- tetragonal Mo6WV (P4/mmm): r2SCAN dNN(Mo–Mo) 2.70 angstrom, minimum V–Mo interatomic distance 2.70 angstrom, minimum W–Mo interatomic distance 2.72 angstrom
- triclinic C22H24CuN4O4 (P-1): r2SCAN+rVV10 paramagnetic Curie–Weiss temperature -0.16 K
- NbVPt4 (Pmmm): r2SCAN magnitude of the spin contribution to the vanadium magnetic moment in the presence of SOC 1.24 μB
- Cs2PuCl5 (Pnma): r2SCAN+U minimum Pu–Cl interatomic distance 2.66 angstrom, minimum Cs–Cl interatomic distance 3.46 angstrom